Calculated properties

HSE06+SOC predicts that electrons in SnPdSe4 [C2/m, No. 12] has a S (300 K, doping 1e+18 cm⁻³) of -557 μV/K, a S (300 K, doping 1e+19 cm⁻³) of -362 μV/K, a S (300 K, doping 1e+20 cm⁻³) of -178 μV/K and a S (300 K, doping 1e+21 cm⁻³) of -75 μV/K. HSE06+SOC gives holes in Ba3Si2As4 [C2/c, No. 15] a S (300 K, doping 1e+18 cm⁻³) of 630 μV/K, a S (300 K, doping 1e+19 cm⁻³) of 432 μV/K, a S (300 K, doping 1e+20 cm⁻³) of 239 μV/K and a S (300 K, doping 1e+21 cm⁻³) of 72 μV/K. HSE06+SOC gives holes in YRbS2 [R-3m, No. 166] a S (300 K, doping 1e+18 cm⁻³) of 515 μV/K, a S (300 K, doping 1e+19 cm⁻³) of 323 μV/K, a S (300 K, doping 1e+20 cm⁻³) of 166 μV/K and a S (300 K, doping 1e+21 cm⁻³) of 45 μV/K. r2SCAN+SOC predicts that electrons in TaSbO4 [Pnna] has a S (300 K, doping 1e+18 cm⁻³) of -660 μV/K, a S (300 K, doping 1e+19 cm⁻³) of -462 μV/K, a S (300 K, doping 1e+20 cm⁻³) of -271 μV/K and a S (300 K, doping 1e+21 cm⁻³) of -101 μV/K. r2SCAN+SOC gives holes in AuSr2As [Fm-3m, No. 225] (remark: The undoped crystal's own electrons and holes change the coefficient by 10 μV/K or more up to 10¹⁸ per cm³ at 600 K and up to 10¹⁹ at 900 K, and the second set's often at heavier doping and lower temperature too. Those values hang on the gap, and on giving electrons and holes the same relaxation time. r2SCAN usually makes a gap too narrow. HSE06 gives these bands a gap of 0.72 eV) a S (300 K, doping 1e+18 cm⁻³) of 465 μV/K, a S (300 K, doping 1e+19 cm⁻³) of 271 μV/K, a S (300 K, doping 1e+20 cm⁻³) of 111 μV/K and a S (300 K, doping 1e+21 cm⁻³) of 59 μV/K. r2SCAN+SOC gives electrons in AgAsSeO6 [P312] (remark: The undoped crystal's own electrons and holes change the coefficient by 10 μV/K or more up to 10¹⁹ per cm³ at 900 K, and the second set's often at heavier doping and lower temperature too. Those values hang on the gap, and on giving electrons and holes the same relaxation time. r2SCAN usually makes a gap too narrow. HSE06 gives these bands a gap of 1.97 eV) a S (300 K, doping 1e+18 cm⁻³) of -373 μV/K, a S (300 K, doping 1e+19 cm⁻³) of -185 μV/K and a S (300 K, doping 1e+20 cm⁻³) of -55 μV/K. HSE06+SOC gives holes in LiCs2AsO4 [Cmc2_1, No. 36] (remark: The holes are so heavy that they may hop rather than move in bands, which the calculation assumes) a S (300 K, doping 1e+18 cm⁻³) of 765 μV/K, a S (300 K, doping 1e+19 cm⁻³) of 567 μV/K, a S (300 K, doping 1e+20 cm⁻³) of 369 μV/K and a S (300 K, doping 1e+21 cm⁻³) of 170 μV/K. r2SCAN+SOC predicts that holes in WIn2O6 [P4_2/mnm, No. 136] has a S (300 K, doping 1e+18 cm⁻³) of 583 μV/K, a S (300 K, doping 1e+19 cm⁻³) of 386 μV/K, a S (300 K, doping 1e+20 cm⁻³) of 198 μV/K and a S (300 K, doping 1e+21 cm⁻³) of 60 μV/K. r2SCAN+SOC predicts that electrons in R-Nb2O5 has a S (300 K, doping 1e+18 cm⁻³) of -469 μV/K, a S (300 K, doping 1e+19 cm⁻³) of -275 μV/K, a S (300 K, doping 1e+20 cm⁻³) of -109 μV/K and a S (300 K, doping 1e+21 cm⁻³) of -43 μV/K. r2SCAN+SOC predicts that electrons in Sr2MgMoO6 [I4/m] has a S (300 K, doping 1e+18 cm⁻³) of -633 μV/K, a S (300 K, doping 1e+19 cm⁻³) of -436 μV/K, a S (300 K, doping 1e+20 cm⁻³) of -246 μV/K and a S (300 K, doping 1e+21 cm⁻³) of -99 μV/K. HSE06+SOC gives holes in CdCu2GeTe3S [Cm, No. 8] a S (300 K, doping 1e+18 cm⁻³) of 383 μV/K, a S (300 K, doping 1e+19 cm⁻³) of 200 μV/K, a S (300 K, doping 1e+20 cm⁻³) of 84 μV/K and a S (300 K, doping 1e+21 cm⁻³) of 40 μV/K. HSE06+SOC predicts that electrons in TeO3 [Pnna] has a S (300 K, doping 1e+18 cm⁻³) of -388 μV/K, a S (300 K, doping 1e+19 cm⁻³) of -199 μV/K and a S (300 K, doping 1e+20 cm⁻³) of -62 μV/K. r2SCAN+SOC gives holes in (H3O)LiSO4 [Pna21] (remark: The holes are so heavy that they may hop rather than move in bands, which the calculation assumes) a S (300 K, doping 1e+18 cm⁻³) of 767 μV/K, a S (300 K, doping 1e+19 cm⁻³) of 568 μV/K, a S (300 K, doping 1e+20 cm⁻³) of 370 μV/K and a S (300 K, doping 1e+21 cm⁻³) of 175 μV/K. HSE06+SOC predicts that holes in tetragonal MoSrO4 has a S (300 K, doping 1e+18 cm⁻³) of 733 μV/K, a S (300 K, doping 1e+19 cm⁻³) of 535 μV/K, a S (300 K, doping 1e+20 cm⁻³) of 339 μV/K and a S (300 K, doping 1e+21 cm⁻³) of 161 μV/K. r2SCAN+SOC predicts that holes in YHfSbO6 [P-31c] (remark: The holes are so heavy that they may hop rather than move in bands, which the calculation assumes) has a S (300 K, doping 1e+18 cm⁻³) of 826 μV/K, a S (300 K, doping 1e+19 cm⁻³) of 627 μV/K, a S (300 K, doping 1e+20 cm⁻³) of 429 μV/K and a S (300 K, doping 1e+21 cm⁻³) of 232 μV/K. HSE06+SOC predicts that holes in AgCuAl2Te4 [I-42m] has a S (300 K, doping 1e+18 cm⁻³) of 375 μV/K, a S (300 K, doping 1e+19 cm⁻³) of 202 μV/K, a S (300 K, doping 1e+20 cm⁻³) of 105 μV/K and a S (300 K, doping 1e+21 cm⁻³) of 38 μV/K.